According to PET-OMat-S (machine-learned potential), Cd3Mg2S4Se [I-4m2] (in the Mg2Zn3S4Se lattice) has a GH of 10.27 GPa, a VRH Young's modulus of 29.75 GPa, a C11 of 116.6 GPa, a C12 of 81.40 GPa, a C13 of 93.74 GPa and a C33 of 103.5 GPa. According to PET-OMat-S (machine-learned potential), Ni2CoPdB4 [Pm] has a GH of 91.68 GPa, a VRH Young's modulus of 245.1 GPa, a Poisson's ratio from the Hill-averaged bulk and shear moduli of 0.337, a longitudinal wave speed cL in a polycrystal of 6.893 km s⁻¹, an aggregate shear-wave velocity VS of 3.420 km s⁻¹ and an elastic Debye temperature θD of 557.0 K. According to MACE-MPA-0 (machine-learned potential), AuFe4Hf5 [P4/mmm] has a GH of 58.84 GPa, a VRH Young's modulus of 154.7 GPa, a C11 of 242.8 GPa, a C12 of 70.81 GPa, a C13 of 102.1 GPa and a C33 of 215.6 GPa. At the SevenNet-l3i5 (machine-learned potential) level, La2Y4Li5Au [I4/mmm] shows a GH of 11.39 GPa, a VRH Young's modulus of 30.72 GPa, a C11 of 54.31 GPa, a C12 of 26.51 GPa, a C13 of 27.85 GPa and a C33 of 37.18 GPa. At the MACE-MPA-0+D3(BJ) (machine-learned potential) level, SbSeBr [P63mc] (on the lattice of SbSeCl) shows a GH of 10.67 GPa, a VRH Young's modulus of 27.95 GPa, a C11 of 46.67 GPa, a C12 of 28.96 GPa, a C13 of 12.77 GPa and a C33 of 30.75 GPa. At the r2SCAN level, CuAu7 [I4/mmm] shows a GH of 20.95 GPa, a VRH Young's modulus of 60.12 GPa, a C11 of 169.7 GPa, a C12 of 148.1 GPa, a C13 of 143.3 GPa and a C33 of 170.0 GPa. At the r2SCAN level, PdBa2S [R-3m] shows a GH of 19.55 GPa, a VRH Young's modulus of 49.85 GPa, a C11 of 60.77 GPa, a C12 of 21.15 GPa and a C13 of 27.03 GPa. At the HSE06 level, BaRh3Zn2 [P6/mmm] shows a GH of 48.43 GPa, a VRH Young's modulus of 127.1 GPa, a C11 of 164.7 GPa, a C12 of 76.69 GPa, a C13 of 82.98 GPa and a C33 of 204.6 GPa. According to SevenNet-l3i5 (machine-learned potential), RhSr3C3P2N [Pm] has a GH of 10.33 GPa, a VRH Young's modulus of 27.94 GPa, a Poisson's ratio from the Hill-averaged bulk and shear moduli of 0.353, a longitudinal wave speed cL in a polycrystal of 3.630 km s⁻¹, an aggregate shear-wave velocity VS of 1.732 km s⁻¹ and an elastic Debye temperature θD of 203.8 K. At the PBEsol level, Ba2GeTe3 [P-3m1] (on the lattice of Ba2SnTe3) shows a GH of 18.39 GPa, a VRH Young's modulus of 45.62 GPa, a C11 of 50.77 GPa, a C12 of 12.47 GPa and a C13 of 22.11 GPa. According to PBEsol, AlNaSe2 [I4/mcm] has a GH of 14.93 GPa, a VRH Young's modulus of 38.75 GPa, a C11 of 39.71 GPa, a C12 of 30.32 GPa and a C13 of 11.84 GPa. At the PET-OMat-S (machine-learned potential) level, Ag2AuIn [P4/mmm] shows a GH of 16.07 GPa, a VRH Young's modulus of 45.34 GPa, a C11 of 97.83 GPa, a C12 of 89.76 GPa, a C13 of 72.05 GPa and a C33 of 101.1 GPa.